GaAlPAs (space group R3m)
functional: PBEsol+D3
remark: doubtful
effective mass of electrons: 0.12 m_0

NaLiLa2Hf4O12 (space group P1)
functional: PBEsol
remark: doubtful
effective mass of electrons: 0.82 m_0